Q: What does r2SCAN+rVV10 give for AlN(10-10), with one NH2 on each top Al and one H on each top N, after replacing 1.1 NH2 per nm² by Cl (0.93 nm² cell) (remark: from a provisional projection)?
A: The average Al-N back-bond ICOHP before surface modification (bonds that stay intact, surface Al that receives 1 added Cl) is -5.41 eV and the ICOHP_avg,after of retained Al–N back bonds for surface Al coordinated by 1 added Cl is -5.57 eV.